Formula	Symmetry	Case	Method	Remark	Result
single gas-phase pair of neutral Cl and Hf atoms	-	head-on approach along the lowest potential curve found, at the stated c.m. energy	scalar-relativistic ωB97M-V	not checked against measurements	r_min(E = 300 eV) 0.820 angstrom; r_min(E = 1000 eV) 0.583 angstrom; r_min(E = 3000 eV) 0.4138 angstrom
an isolated pair of neutral Be and Pd atoms	-	lowest electronic state found, relative to the separate atoms	scalar-relativistic Hartree-Fock	not checked against measurements	interaction energy ΔE_int at 1.5 Å 1.281 eV; interaction energy ΔE_int at 1.6 Å 0.236 eV
the gas-phase dissociative ionization e⁻ + Ir(NMe2) → Ir + NMe2⁺ + 2 e⁻	-	-	PBE0-D3(BJ)//ωB97X-D3(BJ)	not checked against measurements; a ground state's spin is unsure; the ion is taken intact, though it has a lower isomer	thermochemical threshold at 0 K 11.41 eV
amorphous In-Zn oxide (In:Zn = 1:2)	-	Zn atom (bonded to 5 O at 2.00 to 2.12 Å), defect-free, quenched sample 2	r2SCAN with semicore states	such values missed their lab check; a learned potential made the glass	⁶⁷Zn NMR quadrupolar coupling parameter C_Q 7.5 MHz
V_O+2H complex in a-InGaZnO (In:Ga:Zn = 3:1:1)	-	-	DD-PBE0	a learned potential made the glass; not checked against measurements	standard deviation over sites of the reaction energy per H for filling the vacancy from H₂ gas, charge state 0 empty and 0 filled, Fermi level at the CBM 0.19 eV; standard deviation over sites of the reaction energy per H for filling the vacancy from H₂ gas, charge state +2 empty and 0 filled, Fermi level at the CBM 0.38 eV
reactant-complex minimum on the gas-phase potential energy surface for the addition MoOCl₃ + H₂O → Mo(OH)₂Cl₃	-	doublet spin state	PW6B95-D3(BJ)//ωB97X-D3(BJ)	not checked against measurements	relative enthalpy at 298 K (vs. separated reactants) -82.2 kJ mol⁻¹
the gas-phase ion-pair formation e⁻ + CHF2CN → CHFCN⁺ + F⁻ + e⁻	-	parent molecule: difluoroacetonitrile	ωB97M-V//ωB97X-D3(BJ)	not checked against measurements	thermochemical threshold at 0 K 11.00 eV
H adlayer on the mixed Co/Si-terminated CoSi(100) surface	-	1.17 nm² of surface per periodic cell	rev-vdW-DF2	-	WF at 0.9 per nm² 4.83 eV; average net Bader charge on each adsorbate at 0.9 nm^-2 -0.46 e; WF at 7.7 per nm² 4.93 eV; average net Bader charge on each adsorbate at 7.7 nm^-2 -0.28 e; WF at 10.2 per nm² 4.95 eV; average net Bader charge on each adsorbate at 10.2 nm^-2 -0.25 e
zinc-blende GaSb	F-43m	P on Ga's site	r2SCAN+rVV10 with HSE06 band edges	a charge may not be stable	most positive stable charge 2 e
reaction Ru(dmbd)(CO)3(g) + 2 [Al(CH3)2Cl]2(g) → RuAl2(s) + 2 Al(CH3)Cl2(g) + dmbd(g) + 3 CO(g) + 6 CH3(g)	-	dmbd: 2,3-dimethylbutadiene	CCSD(T) with measured sublimation enthalpies and rev-vdW-DF2's formation energy of the solid	-	change in enthalpy on reaction, ΔH, at 298 K 12.94 eV
carbon substituted for silicon at the Σ11 (113)[11̄0] symmetrical tilt grain boundary in fluorite-structured CoSi₂	-	1 solute atom per 0.94 nm²	RPBE	not checked against measurements; the fracture surfaces are metastable	Rice-Wang change in cleavage work per impurity atom (negative when embrittling), impurity left in place on cleavage 0.50 eV
gas-phase dissociative ionization e⁻ + WO(OMe) → WO + OCH3⁺ (rearranged) + 2 e⁻	-	-	ωB97M-V//ωB97X-D3(BJ)	not checked against measurements; a ground state's spin is unsure	thermochemical threshold at 0 K 11.45 eV